Simulation summary

With DFT (PBE), we obtain for the (010) MoNbAs₂ surface [P2₁/m] (film thickness 6.9 Å) a density of states within about 0.2 eV of the Fermi level of 0.660 states/eV per atom. With HSE06@PBE, we obtain for a 2D form of Sb₂Te₃ [Pnma] (layer count 2) a calculated band gap of 0.8 eV. As measured, bulk Sb2Te3 (tetradymite, R-3m) has a band gap of 0.3 eV (298 K).